Q: What does r2SCAN give for orthorhombic SrMoO$_3$ (strained +2.25% in shear between [100] and [001])?
A: The energy relative to the unstrained structure is 2.036 meV per atom and the shear stress σ$_s$ is 2.354 GPa.

Task: estimate the SevenNet-l3i5 (machine-learned potential) result for Hf4MgC2As (space group P-6m2) (+1.6% uniaxial strain along [0001]).
Answer: energy relative to the unstrained structure 1.214 meV per atom and uniaxial stress (tension positive) 1.405 GPa

Q: What does PET-OMAD-S (machine-learned potential) give for TaV5Rh2 (space group P-4m2) (+2% biaxial strain in the (001) plane, other dimensions held)?
A: The energy relative to the unstrained structure is 16.88 meV per atom and the average of the two in-plane principal stresses (tension taken as positive) is 9.391 GPa.

Q: What does PBEsol give for MnCo$_2$InN (space group P4/mmm) (uniaxially strained by -1.6% along [001])?
A: The energy relative to the unstrained structure is 1.208 meV per atom and the uniaxial stress (tension positive) is -1.400 GPa.

Q: What does CHGNet 0.3.0 (machine-learned potential) give for Nb2Mo5W5 (space group P2/c) (+1% biaxial strain in the (001) plane, other dimensions held)?
A: The energy relative to the unstrained structure is 5.519 meV per atom and the average of the two in-plane principal stresses (tension taken as positive) is 5.338 GPa.

Task: estimate the MACE-MPA-0 (machine-learned potential) result for Y$_5$Nb$_2$O$_{12}$ (space group C2/m) (+1% biaxial strain parallel to (001)).
Answer: energy relative to the unstrained structure 2.148 meV per atom and average of the two in-plane principal stresses (tension taken as positive) 2.468 GPa

Task: estimate the LDA result for In2SbAs (space group P-4m2) (+1% uniaxial strain along [110], other dimensions held).
Answer: energy relative to the unstrained structure 0.632 meV per atom and uniaxial stress (tension positive) 0.685 GPa

Q: What does r2SCAN give for LuAgO$_2$ (space group P6$_3$/mmc) (strained +3.38% in shear between [0001] and [1$\bar{1}$00])?
A: The energy relative to the unstrained structure is 0.418 meV per atom and the shear stress σ$_s$ is 0.282 GPa.